Calculated properties

formula, symmetry, system, theory, remark, surface energy [J/m2]
ordered GaP0.5Sb0.5, C2/m, "(010) surface, slab thickness = 3.7 Å", hybrid DFT (HSE06), doubtful: it includes the strain energy of another functional's geometry, 0.38
Sc4 Se1 Te4, C2/m, "(110) surface, slab thickness = 11.3 Å", MACE-MPA-0 (machine-learned potential), -, 0.82
ordered Hg0.4Zn0.6Se0.8Te0.2, R3m, "(010) surface, slab thickness = 8.4 Å", r²SCAN+D4, doubtful: it includes the strain energy of another functional's geometry, 0.32
Ta3W2Mo, P4/mmm, "(110) surface, 4.5 Å film", DFT (r2SCAN), -, 3.03
Ag1 Ca2 In1, Pmma, "(110) surface, slab thickness = 9.1 Å", WC, doubtful: it includes the strain energy of another functional's geometry, 0.82
Ni2 P3 V1, Pmc2_1, "(010) surface, slab thickness = 8.6 Å", MACE-MPA-0 (machine-learned potential), -, 1.72
Mg2 O3 Zn1, Ama2, "(010) surface, slab thickness = 4.0 Å", rigid-ion Morse (force field), -, 0.91
KMg2Cd2As3, R-3m, "(11-20) surface, 11.0 Å film", DFT (LDA), doubtful: it includes the strain energy of another functional's geometry, 0.60
Cu2 Ta1, P6/mmm, "(11-20) surface, slab thickness = 8.4 Å", rev-vdW-DF2, doubtful: it includes the strain energy of another functional's geometry, 2.44
Ag2 As1 Ba1 Bi1, P4/nmm, "(100) surface, slab thickness = 9.4 Å", TM, doubtful: it includes the strain energy of another functional's geometry, 0.74
RhCu2Al3, P-3m1, "(11-20) surface, 6.3 Å film", DFT (r2SCAN), -, 1.45
IrSb2, P21/c, "(010) surface, 9.8 Å film", DFT (LDA), doubtful: it includes the strain energy of another functional's geometry, 1.44
Ba2 Ir1 O3, Immm, "(100) surface, slab thickness = 7.7 Å", DFT (LDA), doubtful: it includes the strain energy of another functional's geometry, 1.51
Fe3 Mn1, P6_3/mmc, "(0001) surface, slab thickness = 7.8 Å", TM, doubtful: it includes the strain energy of another functional's geometry, 2.40
Ag3 Ga2 Zn3, C2/m, "(010) surface, slab thickness = 6.8 Å", DFT (PBEsol), -, 0.96
Al1 Cu1 Mg2, P6_3/mmc, "(11-20) surface, slab thickness = 10.9 Å", PET-OMat-S (machine-learned potential), -, 0.88
Cu1 Mn1 Se3 Sr1, Cmcm, "(110) surface, slab thickness = 3.7 Å", MACE-MPA-0 (machine-learned potential), -, 0.36
rhombohedral neodymium oxyfluoride, -, "(0001) surface, slab thickness = 13.0 Å", DFT (r2SCAN), doubtful: the cell isn't fully relaxed, 0.99
Co1 Ge2 Hf3, Pnma, "(100) surface, slab thickness = 5.3 Å", optB88-vdW, doubtful: it includes the strain energy of another functional's geometry, 1.97
MgTiO3, P-1, "(100) surface, 10.0 Å film", DFT (r2SCAN), -, 0.89
Ni5 Pd2 Pt2, C2/m, "(100) surface, slab thickness = 5.2 Å", hybrid DFT (HSE06), doubtful: it includes the strain energy of another functional's geometry, 1.78
ordered YSc1.5Ga0.5N3, C2/m, "(100) surface, slab thickness = 6.9 Å", vdW-DF2, doubtful: it includes the strain energy of another functional's geometry, 0.84
NiAs-type magnesium selenide, -, "(11-20) surface, slab thickness = 11.5 Å", BEEF-vdW, -, 0.60
Au2 In2 Pd3 Sn1, R3m, "(11-20) surface, slab thickness = 11.1 Å", DFT (r2SCAN), doubtful: it includes the strain energy of another functional's geometry, 0.74